Computed values

Calculations on the polar dissociation of an isolated CF<sub>3</sub>CH<sub>2</sub>CF<sub>3</sub> molecule by electron impact to isomerized CF<sub>3</sub>CHCF<sub>3</sub>⁺ and H⁻ (parent molecule: 1,1,1,3,3,3-hexafluoropropane) with ωB97M-V//ωB97X-D3(BJ) (remark: not checked against measurements) yield a 0 K thermochemical threshold energy of 12.98 eV.
Calculations on YRu2Si2 [I4/mmm] (r2SCAN structure) with r2SCAN + spin-orbit coupling yield a ρ₀λ product along a (constant mean free path approximation) of 16.2 ×10⁻¹⁶ Ω m², a ρ₀λ product along c (constant mean free path approximation) of 10.0 ×10⁻¹⁶ Ω m² and a constant-mean-free-path ρλ (harmonic mean over the three principal axes) of 13.4 ×10⁻¹⁶ Ω m².